First-principles data

Lu2MoO5 [#2] by r²SCAN => atomic volume 12.4 A^3/atom